Within DFT-LDA, substitutional Zn on the Ga site (Zn_Ga) in Ga₂Sc₆N [Fm3̄m] (sublattice concentration 1/8) (remark: doubtful: it includes the strain energy of another functional's geometry) is found to have a substitution energy E_sub of 0.82 eV.

Within PET-OMat-S (machine-learned potential), substitutional Hf on the Sc site (Hf_Sc) (12-fold site) in ZnSc₆Te₂ [P6̄2m] (sublattice concentration 1/18) is found to have a substitution energy E_sub of 0.37 eV.

Within DFT (PBEsol), substitutional Ta on the vanadium site (Ta_V) in VCsN₂ [Fd3̄m] (sublattice concentration 1/8) is found to have a substitution energy E_sub of -0.26 eV.

Within DFT (PBEsol), substitutional Cr on the Pt site (Cr_Pt) in Cu3Au-type Pt₃V (sublattice concentration 1/24) (remark: doubtful) is found to have a substitution energy E_sub of 0.19 eV.